Calculated properties

According to r²SCAN+SOC, a neutral tellurium vacancy in CdTe2Zn (space group P-4m2) (32-atom simulation cell, with respect to the elemental phases) (remark: doubtful: it includes the strain energy of another functional's geometry) has a formation enthalpy of 2.49 eV.
According to DFT-PBE, a neutral molybdenum-on-tantalum antisite in MoN2Ta (space group P-6m2) (36-atom simulation cell, with respect to the elemental phases) (remark: doubtful: it includes the strain energy of another functional's geometry) has a formation enthalpy of 1.13 eV.
According to DFT-PBEsol, a neutral H interstitial in Pt2Si (space group I4/mmm) (24-atom cell, Si-rich) has a formation enthalpy of 1.13 eV.
At the DFT-r2SCAN level, a neutral platinum-on-aluminum antisite (6-fold site) in Al3Pt2 (space group P-3m1) (Al-rich chemical potentials, 45 atoms per supercell, biaxial ε∥ = -0.8% in (0001)) (remark: doubtful: it includes the strain energy of another functional's geometry) shows a formation enthalpy of 4.87 eV.
At the DFT (LDA) level, a neutral oxygen interstitial defect in zinc tin nitride (ZnSnN2) (space group P-6m2) (32-atom simulation cell, with respect to the elemental phases) (remark: doubtful: it includes the strain energy of another functional's geometry) shows a formation enthalpy of -1.41 eV.
According to DFT-r2SCAN, a neutral Si vacancy (5-fold site) in ThRhSi3 (space group I4mm) (25-atom cell, from the pure elements) has a formation enthalpy of 1.67 eV.
According to LAK, a neutral silicon vacancy (site 1 of 2) in GeN8Si2Sn3 (space group Pm) (28-atom simulation cell, with respect to the elemental phases) (remark: doubtful: it includes the strain energy of another functional's geometry) has a formation enthalpy of 10.19 eV.
At the DFT-r2SCAN level, a neutral Se-on-Te antisite (site 3 of 7) in W4SeTe7 (space group Cm) (24-atom cell, from the pure elements) (remark: doubtful: it includes the strain energy of another functional's geometry) shows a formation enthalpy of -0.68 eV.
According to PBEsol+D3, a neutral aluminum vacancy in Al6Ca4O12S (space group I-43m) (46-atom simulation cell, with respect to the elemental phases) (remark: doubtful: it includes the strain energy of another functional's geometry) has a formation enthalpy of 12.73 eV.
At the DFT-r2SCAN level, a neutral niobium vacancy in B2CrNb2 (space group P4/mbm) (30-atom simulation cell, with respect to the elemental phases) (remark: doubtful: it includes the strain energy of another functional's geometry) shows a formation enthalpy of 5.95 eV.
At the PET-OMat-S (machine-learned potential) level, a neutral selenium vacancy in SSeZr (space group P3m1) (27-atom simulation cell, with respect to the elemental phases) (remark: doubtful: it includes the strain energy of another functional's geometry) shows a formation enthalpy of 2.31 eV.
At the DFT-PBE level, the neutral nitrogen self-interstitial in AlIn3N4 (space group P3m1) (32-atom simulation cell, with respect to the elemental phases) shows a formation enthalpy of 2.58 eV.
At the PET-OMat-S (machine-learned potential) level, a neutral germanium vacancy in C3GeSi4 (space group P-43m) (32-atom simulation cell, with respect to the elemental phases) shows a formation enthalpy of 1.07 eV.
At the DFT-PBE level, a neutral zirconium-on-hafnium antisite in CHfOZr (space group R3m) (28-atom simulation cell, with respect to the elemental phases) (remark: doubtful: it includes the strain energy of another functional's geometry) shows a formation enthalpy of 0.09 eV.
According to rev-vdW-DF2, a neutral tellurium vacancy (next to 3 Cr) in CrMoTe4 (space group P-6m2) (24-atom simulation cell, with respect to the elemental phases) has a formation enthalpy of 0.56 eV.
According to SevenNet-0 (machine-learned potential), a neutral hydrogen interstitial defect in ditantalum silicide (Ta2Si) (space group I4/mcm) (24-atom supercell, Si-rich conditions) has a formation enthalpy of -0.23 eV.
According to SevenNet-0 (machine-learned potential), a neutral aluminum-on-nitrogen antisite in AlNTi2 MAX phase (32-atom simulation cell, with respect to the elemental phases) has a formation enthalpy of 8.07 eV.
According to DFT-PBE, the neutral oxygen self-interstitial in α-beryllia (Be-rich chemical potentials, 36 atoms per supercell, biaxial ε∥ = +2.4% in (0001)) has a formation enthalpy of 8.71 eV.
At the DFT-r2SCAN level, a neutral chromium vacancy in chromium monosilicide (CrSi) (space group P213) (32-atom supercell, Si-rich conditions) (remark: doubtful: it includes the strain energy of another functional's geometry) shows a formation enthalpy of 1.13 eV.
According to DFT (LDA), a neutral Si vacancy (site 4 of 5) in GeSi5N8 (space group Pm) (28-atom cell, from the pure elements) (remark: doubtful: it includes the strain energy of another functional's geometry) has a formation enthalpy of 12.21 eV.
According to revPBE, a neutral germanium vacancy (site 12 of 13) in Ge13Si3 (space group Cm) (32-atom supercell, Ge-rich conditions) (remark: doubtful: it includes the strain energy of another functional's geometry) has a formation enthalpy of 1.84 eV.
According to PBE+D3(BJ), a neutral fluorine interstitial defect in S4TaW (space group P-6m2) (24-atom simulation cell, with respect to the elemental phases) has a formation enthalpy of -0.27 eV.
At the SevenNet-0+D3(BJ) (machine-learned potential) level, a neutral lithium interstitial defect in Al2CdO6Sn (space group P-3m1) (30-atom simulation cell, with respect to the elemental phases) shows a formation enthalpy of -2.42 eV.
According to MACE-MPA-0 (machine-learned potential), a neutral oxygen vacancy (3-fold site) in a sheet of H4MgO4Zn (20-atom simulation cell, with respect to the elemental phases) has a formation enthalpy of 4.27 eV.